Computed values

Calculations on GaAl₃As₄ [Amm2] ([100] axis strained uniaxially by +1.5%) with DFT-PBEsol (remark: doubtful) yield a directionally averaged long-wavelength refractive index of 3.255. In the lab, Al0.75Ga0.25As (alloy, F-43m) shows a refractive index of 3.08 (film, at 1310 nm, m-line grating coupling).